With r2SCAN+rVV10 shifted to the HSE06 gap, we obtain for RbPu2SbS8 in Cm, No. 8 a theoretical onset energy in excess of the band gap Eg of 0.19 eV, a direct optical absorption onset E_onset at 10 μm⁻¹ of 1.88 eV, a coefficient of direct absorption for 589 nm light of 18 per μm and a theoretical maximum power conversion efficiency of a 0.5 μm thick solar cell from direct absorption of 27.1 %. With r2SCAN+rVV10 shifted to the HSE06 gap, we obtain for Cs2TiSe4 in C2/m a theoretical onset energy in excess of the band gap Eg of 0.16 eV, a direct optical absorption onset E_onset at 10 μm⁻¹ of 2.98 eV, a coefficient of direct absorption for 589 nm light of 0.00 per μm and a theoretical maximum power conversion efficiency of a 0.5 μm thick solar cell from direct absorption of 9.5 %. With r2SCAN+rVV10 shifted to the HSE06 gap, we obtain for FrCuS in Cmcm, No. 63 a theoretical onset energy in excess of the band gap Eg of 0.00 eV, a direct optical absorption onset E_onset at 10 μm⁻¹ of 2.93 eV, a coefficient of direct absorption for 589 nm light of 0.00 per μm and a theoretical maximum power conversion efficiency of a 0.5 μm thick solar cell from direct absorption of 10.6 %. Calculations on LaNI in C2/m with r2SCAN+rVV10 shifted to the HSE06 gap yield a theoretical onset energy in excess of the band gap Eg of 0.50 eV, a direct optical absorption onset E_onset at 10 μm⁻¹ of 2.82 eV, a coefficient of direct absorption for 589 nm light of 6.2 per μm and a theoretical maximum power conversion efficiency of a 0.5 μm thick solar cell from direct absorption of 21.2 %. Calculations on Rb2RuBr4F2 in C2/m, No. 12 with r2SCAN+rVV10 shifted to the HSE06 gap yield a theoretical onset energy in excess of the band gap Eg of 0.93 eV, a direct optical absorption onset E_onset at 10 μm⁻¹ of 3.34 eV, a coefficient of direct absorption for 589 nm light of 0.00 per μm and a theoretical maximum power conversion efficiency of a 0.5 μm thick solar cell from direct absorption of 5.6 %. With r2SCAN shifted to the HSE06 gap, we obtain for Li3CuHf2Se6 in C2/m, No. 12 a theoretical onset energy in excess of the band gap Eg of 0.50 eV, a direct optical absorption onset E_onset at 10 μm⁻¹ of 2.09 eV, a coefficient of direct absorption for 589 nm light of 14 per μm and a theoretical maximum power conversion efficiency of a 0.5 μm thick solar cell from direct absorption of 18.6 %. Calculations on Cs2PdBr4Cl2 in I4/mmm, No. 139 with r2SCAN+rVV10 shifted to the HSE06 gap yield a theoretical onset energy in excess of the band gap Eg of 0.79 eV, a direct optical absorption onset E_onset at 10 μm⁻¹ of 2.39 eV, a coefficient of direct absorption for 589 nm light of 0.17 per μm and a theoretical maximum power conversion efficiency of a 0.5 μm thick solar cell from direct absorption of 11.2 %. With r2SCAN+U shifted to the HSE06 gap, we obtain for Gd2Mo2O7 in I41/a, No. 88 a theoretical onset energy in excess of the band gap Eg of 0.50 eV, a direct optical absorption onset E_onset at 10 μm⁻¹ of 1.94 eV, a coefficient of direct absorption for 589 nm light of 11 per μm and a theoretical maximum power conversion efficiency of a 0.5 μm thick solar cell from direct absorption of 17.9 %. With r2SCAN+rVV10 shifted to the HSE06 gap, we obtain for Rb3Pr2AcTe6 in C2/m, No. 12 (remark: 4f levels left out) a theoretical onset energy in excess of the band gap Eg of 0.56 eV, a direct optical absorption onset E_onset at 10 μm⁻¹ of 2.84 eV, a coefficient of direct absorption for 589 nm light of 0.00 per μm and a theoretical maximum power conversion efficiency of a 0.5 μm thick solar cell from direct absorption of 6.9 %. With r2SCAN+U shifted to the HSE06 gap, we obtain for Ni2CoSbO6 in P1, No. 1 a theoretical onset energy in excess of the band gap Eg of 0.08 eV, a direct optical absorption onset E_onset at 10 μm⁻¹ of 2.48 eV, a coefficient of direct absorption for 589 nm light of 0.00 per μm and a theoretical maximum power conversion efficiency of a 0.5 μm thick solar cell from direct absorption of 14.5 %. With r2SCAN+U shifted to the HSE06 gap, we obtain for MgTi8O16 in P1, No. 1 a theoretical onset energy in excess of the band gap Eg of 0.30 eV, a direct optical absorption onset E_onset at 10 μm⁻¹ of 1.60 eV, a coefficient of direct absorption for 589 nm light of 18 per μm and a theoretical maximum power conversion efficiency of a 0.5 μm thick solar cell from direct absorption of 21.8 %. With r2SCAN shifted to the HSE06 gap, we obtain for Zr2N2Se in P-3m1 a theoretical onset energy in excess of the band gap Eg of 1.68 eV, a direct optical absorption onset E_onset at 10 μm⁻¹ of 3.13 eV, a coefficient of direct absorption for 589 nm light of 0.00 per μm and a theoretical maximum power conversion efficiency of a 0.5 μm thick solar cell from direct absorption of 2.3 %.